crystal	symmetry	case	method	remark	result
(010) CaBiO3 surface	P2_1/c	d_slab = 6.0 Å	DFT (r2SCAN)	-	E_vac − E_CBM 4.35 eV
Ca2FeO3Br	P4/nmm	sheet, 1 layer	r²SCAN+D3(BJ)	not the ground state	DOS within ~0.2 eV of EF 0.085 states/eV per atom; spin polarization P close to the Fermi level -25.23 %; highest spin moment of any atom 3.752 μ_B
Fr2SnI4	-	(100)-oriented film, thickness t ≈ 12 Å (ordered-cell indices)	SCAN+rVV10	-	IP 4.67 eV
(110) ScZrZn2 surface	Fm-3m	d_slab = 7.0 Å	hybrid DFT (HSE06)	doubtful: it includes the strain energy of another functional's geometry	γ_surf 1.59 J/m^2
Ge6Si5C	Pm	neutral Si vacancy (site 1 of 5), 72-atom cell, from the pure elements	hybrid DFT (HSE06)	doubtful: it includes the strain energy of another functional's geometry	ΔEf 2.45 eV
Ru6CuIr2Co6	Cm	-	DFT-PBEsol	not the ground state	calculated Eg 0.00 eV
In15FeSe16	P3m1	-	DFT (LDA)	doubtful: the moment doesn't fit the electron count, so bands are partly filled on this k-mesh	highest spin moment of any atom 3.116 μ_B
La4YSn3	I4/mcm	(100) surface, 12.4 Å film	hybrid DFT (HSE06)	doubtful: it includes the strain energy of another functional's geometry	γ_surf 0.94 J/m^2
Sc2Cu2In	P4/mbm	-	BEEF-vdW	-	calculated Eg 0.00 eV
CdZn2HgS3Se	P1	-	hybrid DFT (HSE06)	doubtful: it includes the strain energy of another functional's geometry	enthalpy of formation -0.68 eV per atom
(001) tantalum(IV) oxide surface	P2_1/c	d_slab = 7.6 Å	DFT-PBEsol	-	DOS within ~0.2 eV of EF 0.329 states/eV per atom
CsRbTeF6	P3	neutral F vacancy defect (2-fold site), 27-atom cell, chemical potentials of the pure elements	hybrid DFT (HSE06)	-	ΔEf 4.01 eV
(101) RhPd5 surface	P4/mmm	d_slab = 8.0 Å	r²SCAN+SOC	doubtful: it includes the strain energy of another functional's geometry	γ_surf 1.91 J/m^2
(110) TiCoNiZn surface	F-43m	d_slab = 6.1 Å	DFT-PBEsol	-	DOS within ~0.2 eV of EF 0.842 states/eV per atom
α-Ga4GeO8	C2/m	-	DD-RSH-CAM	-	calculated widest band gap in the vicinity of the Fermi level 6.065 eV; calculated highest occupied to lowest unoccupied eigenvalue gap 6.065 eV
(110) Fr2NaAsBr6 surface	Fm-3m	d_slab = 7.8 Å	hybrid DFT (HSE06)	-	γ_surf 0.09 J/m^2
Ba4SSe3	R-3m	neutral Ba vacancy (next to 3 S and 3 Se), 32-atom cell	TASK	-	total spin moment per cell 1.988 μ_B; highest spin moment of any atom 0.196 μ_B
YSc5AlN7	Cm	-	GW (G₀W₀@r²SCAN)	-	calculated widest band gap in the vicinity of the Fermi level 1.074 eV; calculated highest occupied to lowest unoccupied eigenvalue gap 1.074 eV
Pd4CuAg	P-1	-	DFT (LDA)	-	calculated Eg 0.00 eV
In5AlP4As2	Pm	Te atom occupying a P lattice site (site 3 of 4), 1 out of 16	DFT-PBEsol	doubtful	substitution energy 0.59 eV
Mg3RhAg2	P4/mmm	-	DFT-PBEsol	-	lowest ω_opt(Γ) (< 0 if imaginary) 80.72 1/cm
(010) Cd2ZnSeTe2 surface	Cm	d_slab = 6.6 Å	HSE03	-	calculated smallest direct gap 2.212 eV
(100) CaAuBiSe3 surface	P2_1/m	d_slab = 15.1 Å	DFT-PBEsol	-	calculated smallest direct gap 0.399 eV
Y7Pt2Se2	Imm2	-	optB88-vdW	doubtful: it includes the strain energy of another functional's geometry	enthalpy of formation -1.23 eV per atom
GaAl3B4N8	Cm	-	hybrid DFT (HSE06)	-	calculated widest band gap in the vicinity of the Fermi level 5.410 eV; calculated highest occupied to lowest unoccupied eigenvalue gap 5.410 eV
RbK2LaI6	R3	neutral K vacancy defect (site 1 of 2), 30-atom host supercell	DFT (r2SCAN)	-	average outward movement of the atoms coordinating the defect site -0.025 Å; maximum host-atom displacement Δr_max 2.443 Å
Pt3S4Te2	C2/m	neutral S vacancy defect, 27-atom cell, chemical potentials of the pure elements	rVV10	-	ΔEf 1.72 eV
CaTiGeO5	C2/c	Cl atom occupying an O lattice site (next to 1 Ge), 1 out of 20	DFT (r2SCAN)	-	total spin moment per cell 1 μ_B; highest spin moment of any atom 0.413 μ_B
La2Pt8P	Cm	neutral La vacancy defect, 33-atom cell, chemical potentials of the pure elements	DFT-PBEsol	-	ΔEf 5.77 eV
InAl2P2As	Cm	-	hybrid DFT (HSE06)	doubtful	electron band mass 0.33 m₀
BeZnGe2As4	I-42m	-	hybrid DFT (HSE06)	-	calculated widest band gap in the vicinity of the Fermi level 0.514 eV; calculated highest occupied to lowest unoccupied eigenvalue gap 0.514 eV
SrPdSb	P6_3/mmc	Sn atom occupying a Sb lattice site, 1 out of 8	DFT (r2SCAN)	-	unit-cell parameter a 4.553 Å; c-axis lattice parameter 9.131 Å; avg. dopant–NN distance (3 neighbors) 2.580 Å; volume change per atom -0.132 %